First-principles data

Q: What does rVV10 give for a neutral native Te interstitial in Hf$_3$Sn$_2$Se$_5$Te$_5$ (space group P1) (30-atom cell)?
A: The density of states within about 0.4 eV of the Fermi level is 0.332 states/eV per atom.

Q: What does DFT-LDA give for Ag substituting for Cu (next to 10 Cu and 2 Ti) in TiCu8 (space group I4/mmm) (1 in 24)?
A: The density of states within about 0.4 eV of the Fermi level is 0.650 states/eV per atom.

Q: What does r2SCAN+D3(BJ) give for NbMo3S7Se (space group Cm)?
A: The density of states within about 0.4 eV of the Fermi level is 0.284 states/eV per atom.

Q: What does DFT (PBEsol) give for Zn on the Cu site in lanthanum copper oxide LaCuO$_3$ (space group R$\bar{3}$c) (1 in 8)?
A: The density of states within about 0.4 eV of the Fermi level is 0.259 states/eV per atom.

Q: What does SOGGA give for TaW$_4$Ge$_2$Si$_8$ (space group I4/mmm)?
A: The density of states within about 0.4 eV of the Fermi level is 0.189 states/eV per atom.

Task: estimate the WC result for the hafnium titanium tantalum nitride Hf$_2$TiTaN (space group P4/mmm).
Answer: density of states within about 0.4 eV of the Fermi level 0.750 states/eV per atom

Task: estimate the v2-sregTM result for Ge substituting for Al in NbAuAl (space group P-6m2) (1 in 12).
Answer: density of states within about 0.4 eV of the Fermi level 0.634 states/eV per atom

Task: estimate the SCAN result for Ta$_2$BP (space group P6$_3$/mmc).
Answer: density of states within about 0.4 eV of the Fermi level 0.214 states/eV per atom

Task: estimate the r2SCAN+rVV10 result for a neutral Co vacancy in Ca2CoPtN (space group P4/mmm) (30-atom cell) (remark: doubtful: the cells may be in different spin or electronic states, so their differences needn't come from the stated change).
Answer: density of states within about 0.4 eV of the Fermi level 0.309 states/eV per atom

Q: What does SOGGA give for Co on the Cr site (next to 2 Cr and 6 V) in intermetallic V$_3$Cr$_3$Mn$_2$ (space group Pmmm) (1 in 12) (remark: doubtful: the result may owe much to the strain of another method's geometry)?
A: The density of states within about 0.4 eV of the Fermi level is 0.773 states/eV per atom, the spin polarisation near the Fermi level is -11.67 %, the net spin moment of the cell is 3.261 μB and the largest spin moment on one atom is 1.128 μB.

Task: estimate the DFT (PBEsol) result for the hafnium cobalt tin antimonide Hf$_8$Co$_4$Sn$_3$Sb (space group Cm).
Answer: density of states within about 0.4 eV of the Fermi level 0.775 states/eV per atom and energy of mixing from Hf2CoSn and Hf2CoSb in the P21/m structure 1.350 meV/atom

Q: What does r2SCAN meta-GGA give for intermetallic Nb$_6$Zr$_2$VCr$_3$ (space group Cmmm)?
A: The density of states within about 0.4 eV of the Fermi level is 1.149 states/eV per atom, the shear modulus (Hill average) is 21.93 GPa, the Young's modulus (Hill average) is 62.89 GPa, the highest zone-centre vibration of the computed cell is 261.0 cm⁻¹, the energy of mixing from Nb2VCr and Nb2ZrCr in the P4/mmm structure is 39.44 meV/atom and the Poisson's ratio (Hill average) is 0.434.